SrMnPt [Imma, #74]; DFT (PBEsol) (remark: not the ground state); density of states within about 0.2 eV of the Fermi level 0.775 states/eV per atom; spin polarisation near the Fermi level -46.70 %; largest spin moment on one atom 3.488 μB
TaWCN [Pmm2, #25]; r2SCAN meta-GGA; density of states within about 0.2 eV of the Fermi level 0.110 states/eV per atom
SnCdS2 [P4/mmm, #123]; r2SCAN meta-GGA; density of states within about 0.2 eV of the Fermi level 0.157 states/eV per atom
CrWN2 [Pmm2, #25], +1% uniaxial deformation along [010]; r2SCAN meta-GGA; density of states within about 0.2 eV of the Fermi level 0.639 states/eV per atom; mean Fermi velocity 3.287 10⁵ m/s; energy relative to the unstrained cell 1.661 meV/atom; uniaxial stress, positive in tension 6.094 GPa
CoPdCu [P-3m1, #164], -0.75% equibiaxial strain in (0001); LAK; density of states within about 0.2 eV of the Fermi level 0.648 states/eV per atom; spin polarisation near the Fermi level -57.25 %; largest spin moment on one atom 2.089 μB
Ag2Ga [P-62m, #189], biaxially strained by +1% in the (0001) plane, cell otherwise fixed; DFT (PBEsol) (remark: doubtful); density of states within about 0.2 eV of the Fermi level 0.303 states/eV per atom
KCuCl3 [Pm-3m, #221], with the lattice vectors of KCdCl3; WC; density of states within about 0.2 eV of the Fermi level 0.471 states/eV per atom; largest spin moment on one atom 0.000 μB
TaMoS4, two-dimensional crystal, ε_biax = -0.8% in plane; optB86b-vdW; density of states within about 0.2 eV of the Fermi level 0.473 states/eV per atom
Fe2Pd [I4/mmm, #139]; PW91; density of states within about 0.2 eV of the Fermi level 0.807 states/eV per atom; mean Fermi velocity 3.517 10⁵ m/s; spin polarisation near the Fermi level -59.93 %; largest spin moment on one atom 2.749 μB
Fe2Pt3PdNi2 [Pmm2], -2.4% uniaxial strain along [001], other dimensions held; DFT (PBEsol); density of states within about 0.2 eV of the Fermi level 0.929 states/eV per atom; spin polarisation near the Fermi level -52.11 %; largest spin moment on one atom 3.061 μB; uniaxial stress, positive in tension -8.044 GPa
PbSiGe2 [P3m1, #156], -0.8% uniaxial deformation along [1-100]; RPBE (remark: doubtful: the k-mesh, or the interpolation on it, may be too coarse); density of states within about 0.2 eV of the Fermi level 0.130 states/eV per atom
PbSrHfNbO6 [F-43m, #216]; DFT (PBE); density of states within about 0.2 eV of the Fermi level 0.360 states/eV per atom